Fe4MgO36P12 [P1] by HSE06 → calculated band gap 0.00 eV
Cs2Pa2S5 [Cmce] by HSE06 → calculated band gap 0.73 eV
Au2MgPd5 [I4/mmm] by HSE06 → calculated band gap 0.00 eV
Ga3LaSr [Cmcm] by r2SCAN → calculated band gap 0.00 eV
CoCuNiTi [Pmmm] by r2SCAN → calculated band gap 0.00 eV
I3OW [P42/mnm] by HSE06 → calculated band gap 1.12 eV
HfLi6N6Zr2 [P-31m] by HSE06 → calculated band gap 2.81 eV
S6Ta2Ti [C2/m] by HSE06 → calculated band gap 0.00 eV